DFT results

Calculations on the Si hop via Si0–Si2+–O at the (001) Si/SiO<sub>2</sub> interface (model A, strain ε = +1.0%, entry 4, d_Si–Si = 2.37 Å, θ_Si–O–Si = 126°) with r²SCAN (CP2K, on a learned potential's structure) yield a formation energy relative to the atom in crystalline Si of 4.05 eV and a migration barrier of 0.319 eV.